DFT results

1. β-silicon nitride (P6_3/m), C_N–Ge_Si complex, charge 0, spin 1/2, on the N site with 3 Si at a mean 1.73 Å, about Cs symmetry, nucleus: N with 3 Si at 1.73 Å, 2.88 Å from the atom with the most spin, mean of 2 alike: PBEsol on HSE06 geometries isotropic part of the nitrogen-14 hyperfine tensor 1.95 MHz, axial part b of the ¹⁴N hyperfine interaction (A∥ = a_iso + 2b) 0.88 MHz, ¹⁴N nuclear quadrupole coupling constant -2.11 MHz, Voronoi spin population of the atom 0.014 electrons